{"compound": "amorphous HfO₂ surface bearing 6.7 OH groups per nm²", "system": "tetrakis(dimethylamido)hafnium adsorbed on a full inhibitor layer of trichloro(propyl)silane (bound by Si(nPr)Cl3 + H* → SiC3H7Cl2* + HCl; 2.5 per nm²), less one molecule per cell,, lateral cell area: 1.19 nm²", "method": "transition-state theory on ωB97M-V//r²SCAN+rVV10", "remark": "not checked against measurements; one patch of a glass that a learned potential made; with estimated vibrations", "Arrhenius activation energy for molecular desorption (250 °C) [eV]": 1.00, "log10(k_des/s⁻¹) for molecular desorption at 150 °C": 7.1, "log10(k_des/s⁻¹) for molecular desorption at 250 °C": 9.4, "log10(k_des/s⁻¹) for molecular desorption at 350 °C": 11.0}
{"compound": "amorphous Si₃N₄ with 4.3×10¹⁴ cm⁻² NH₂ and 4.3×10¹⁴ cm⁻² NH", "system": "reaction N-H* + Ru(PhEt)(Et-chd) → N-Ru(Et-chd)(PhEt·H)* (Ru(PhEt)(Et-chd) = (1-ethyl-1,4-cyclohexadiene)(ethylbenzene)ruthenium) at a full inhibitor layer of acetylacetone (enol) (bound by Hacac + NH2* → C5H7O2* + NH3; 3.4 per nm²), less one molecule per cell,, lateral cell area: 1.16 nm²", "method": "optB88-vdW//r²SCAN+rVV10", "remark": "not checked against measurements; its edge-sharing tetrahedra may be unusually reactive; one patch of a glass that a learned potential made; the slab has a lower form", "E(adsorbed products) − E(separated reactants) [eV]": 1.49}